{"compound": "orthorhombic hafnium oxide", "space_group": "Pca2₁, orthorhombic", "system": "N–Sr defect pair (N_O–Sr_Hf), q = +2, 3-coordinate O site, point group C1", "method": "PBEsol at r²SCAN's lattice", "⟨d(N–O)⟩ over 2 O neighbors of the defect N [Å]": 1.355}
{"compound": "P at the [1-10] Σ19 (331) symmetric tilt GB in fcc Cu", "system": "0.9 at/nm² of solute", "method": "DFT (r2SCAN)", "remark": "this method missed its lab check", "most negative segregation energy among the sites, from the most stable site in bulk Cu (negative = attractive) [eV]": -0.53}
{"compound": "Nb substituting for Al in amorphous Al₂O₃ sandwiched between Ru(0001) electrodes", "system": "2.1 Å from the outermost atomic plane of the electrode at interface 1, coordinated by 3 O and 2 Ru, 10.5×10¹³ cm⁻²", "method": "DFT (r2SCAN)", "remark": "one site in one model; not checked against measurements", "formation energy at the electrode's Fermi level (against bcc Nb and fcc Al) [eV]": 1.52}
{"compound": "adsorbate-free Pt (111) facet", "system": "surface Pt atom (bonded to H and 9 Pt; level with the adsorbate-free surface's top heavy atom; one of 3 alike) beside adsorbed atomic H, coverage 0.94 × 10¹⁴ cm⁻²", "method": "r²SCAN+rVV10", "d(Pt–H) [Å]": 1.85, "length of the shortest platinum–platinum bond [Å]": 2.74, "longest Pt–Pt bond length [Å]": 2.85}
{"compound": "β-Si₃N₄(0001) with 6.0 NH₂/nm² and 6.0 NH/nm²", "system": "band of the rock of NH2 bonded to two Si (one mode per cell) at the reacting site before the step N-MoCl4* + NH3 → N-MoCl3(NH2)* + HCl (earlier: MoCl5 binds at N-H and loses Cl as HCl; one surface proton had also moved), cell covering 1.5 square nanometres", "method": "r²SCAN+rVV10", "remark": "such values missed their lab check in r2SCAN+rVV10; less sure, as it couples to atoms that were held", "ν̃_harm with H replaced by ²H [1/cm]": 606}
{"compound": "Zn-substituted Pbca ZrO₂ (antipolar orthorhombic), Zn/(all cations) = 3.12%, compensating O vacancy site fraction = 1.56%", "system": "epitaxial constraint: polar phase (111), biaxial strain 0%, orientation of lowest energy for this phase, 1 SQS, Zr₃₁ZnO₆₃", "method": "DFT (PBEsol)", "remark": "not checked against measurements", "relative energy with respect to the ferroelectric Pca2_1 film [meV per formula unit]": -5.2}
{"compound": "freestanding Hf₀.₅Zr₀.₅O₂ membrane with (101) faces and 6 cation layers, derived from the tetragonal P42/nmc polymorph", "system": "indexed on a 3.6 × 3.6 × 5.2 Å cell, Hf and Zr in alternate planes, with 2 H2O taken up on each face, doped with 1 Si for Hf per 45 Å² cell, dopants in the second cation layer at the face with the higher vacuum level before doping", "method": "r²SCAN+rVV10", "remark": "not checked against measurements", "average effective coordination number of Si": 4.0, "average bond length d_avg at the Si site [Å]": 1.678, "mean net atomic charge of Si from Bader analysis [e]": 3.21, "average change in host bond vectors far from the dopant sites [Å]": 0.03}
{"compound": "Ge(100)-(2×1), with one OH and one H on each dimer, and every OH on the same side of the row", "system": "surface O atom (bonded to Ge, and to Zn of the adsorbate; level with the adsorbate-free surface's top heavy atom) beside the adsorbed product of the step O-H* + ZnEt2 → O-ZnEt* + C2H6, coverage 0.78 per nm²", "method": "r²SCAN+rVV10", "remark": "the product may have lower forms", "d(O–Ge) [Å]": 1.75, "oxygen–zinc bond distance to the adsorbate [Å]": 1.82}
{"compound": "indium phosphide", "space_group": "F-43m, cubic", "system": "ordered alloy with Sb substituting for 1 of 8 P atoms, electrically neutral F-43m cell of In₈P₇Sb, shear loading along [11-2] on (111), fully relaxed apart from the imposed shear", "method": "DFT (r2SCAN)", "ε_⊥ (normal to the slip plane) at shear strain γ = 1.4% [%]": 0.0, "ε_⊥ (normal to the slip plane) at shear strain γ = 3.5% [%]": 0.0, "ε_⊥ (normal to the slip plane) at shear strain γ = 7% [%]": 0.0, "ε_⊥ (normal to the slip plane) at shear strain γ = 10.5% [%]": 0.0, "ε_⊥ (normal to the slip plane) at shear strain γ = 14% [%]": -0.1, "ε_⊥ (normal to the slip plane) at shear strain γ = 17.5% [%]": -0.2}
{"compound": "rutile titanium dioxide", "space_group": "P4₂/mnm, tetragonal", "system": "Re at the Ti position, spin-polarized, total moment 3 μB at charge state 0 and 4 μB at charge state -1", "method": "DD-r²SCAN + one-dimensional multiphonon theory with HSE06 coupling", "remark": "the spin is unsure; depends on the cell's size; from an extrapolated curve; such values missed their lab check badly, and real capture can be far faster", "direct multiphonon electron capture cross-section at 300 K, charge state 0 [cm²]": 4.7e-16}
{"compound": "otherwise clean AlN(11-20)", "system": "reaction H2O(g) + C2H5* → OH* + C2H6(g) (exchange with a surface group; the molecule's H atom bonds to the surface group's C atom, and the rest of the molecule stays on the surface) at a surface Al atom, H on an adjacent N atom, 1.07 nm² surface cell", "method": "r²SCAN+rVV10", "ZPE(separated products) − ZPE(separated reactants) [eV]": 0.10}
{"compound": "Sn at the coincidence boundary between Mo (110) and hexagonal wurtzite AlN (000-1) terminated by N", "system": "interfacial solute density of one atom per 0.84 nm², 6:5 surface cells in coincidence at 19.5°, AlN side strained by 1.4% and -0.6%", "method": "DFT (r2SCAN)", "remark": "not checked against measurements; an idealized interface, with no sites tried inside the AlN", "lowest segregation energy, referenced to a substitutional site in bulk Mo (negative values favour segregation) [eV]": -0.24}
{"compound": "adsorbate-free Ta (110) facet", "system": "F atom (in F3Si; bonded to Si, and to Ta of the surface; one of 2 alike) of reacted SiF4 (split into F3Si (on Ta) and F (on Ta)), coverage 0.81 × 10¹⁴ cm⁻²", "method": "RPBE ΔSCF on r²SCAN+rVV10 geometries", "remark": "its lab check passed, but had no case like this; other products may be lower", "E_B(F 1s) (E_F = 0, calibrated to one experimental line) [eV]": 685.78}
{"compound": "polar orthorhombic (Pca21) ZrO₂ with Lu on 6.25% of the cation sites and compensating vacancies on 1.56% of the O sites", "system": "epitaxial constraint: polar phase (111), biaxial strain +2%, orientation of lowest energy for this phase, 1 SQS, Zr₃₀Lu₂O₆₃", "method": "HSE06 on r²SCAN+rVV10 geometries", "remark": "not checked against measurements", "offset of the highest occupied level from that of the polar Pca2_1 film, aligned at the anions [eV]": 0.00, "E_CBM − E_CBM(polar Pca21 film), aligned at the anions [eV]": 0.00}
{"compound": "the reaction HF* + O* → OH* + F* on Rh(100)", "method": "harmonic transition-state theory on r²SCAN+rVV10//rev-vdW-DF2", "remark": "the same calculation in rev-vdW-DF2 missed its lab check on barriers; a lower minimum lies just before the saddle; the saddle is mainly another motion than the bond's breaking", "log10 of the forward rate constant in s⁻¹ at 200 °C, per site at unit coverages": 11.2, "log10 of the forward rate constant in s⁻¹ at 300 °C, per site at unit coverages": 11.1, "log10 of the forward rate constant in s⁻¹ at 400 °C, per site at unit coverages": 11.1}
{"compound": "reaction Al(C2H5)(hfac)* → Al(hfac)* + C2H5* on Al/Cu-terminated θ-CuAl2(101)", "system": "hfac: hexafluoroacetylacetonate", "method": "rev-vdW-DF2", "d_TS(Al-C), breaking bond [Å]": 2.66, "absolute value of the transition-state imaginary frequency, frozen slab [1/cm]": 72, "net Bader charge of the adsorbate at the transition state [e]": -1.19, "E_ZPE(TS) − E_ZPE(IS) [eV]": -0.04}